First-principles data

Formula	Method	Interface energy [J/m²]
ZrSi₂/CdZnTe₂ (001) stack	r2SCAN meta-GGA	0.293
TiGe₂/Si (100) stack	r2SCAN meta-GGA	1.01
Ta/Ge (100) stack	r2SCAN meta-GGA	0.639
Ti on CdS(000-1)	r2SCAN meta-GGA	-2.77
Pt₃Si/SiGe (100) stack	r2SCAN meta-GGA	-0.121
W/InAlP₂ (110) stack	r2SCAN meta-GGA	1.58
Tb/GaAs (100) stack	r2SCAN meta-GGA	-3.97
Ga/Ge (111) stack	r2SCAN meta-GGA	0.560
C₄₉-TiSi₂/AlSb (001) stack	r2SCAN meta-GGA	1.15
RhGe/Ge (111) stack	r2SCAN meta-GGA	0.748
Lu3Si5 on Cd2SeTe(110)	r2SCAN meta-GGA	-0.219
Ta/Ga₂AsSb (001) stack	r2SCAN meta-GGA	0.281
Ho/CdS (0001) stack	r2SCAN meta-GGA	-4.02
NiGe/CdTe (001) stack	r2SCAN meta-GGA	1.15
Ag/InAs (110) stack	r2SCAN meta-GGA	0.700
Er₃Si₅/ZnTe (110) stack	r2SCAN meta-GGA	-0.337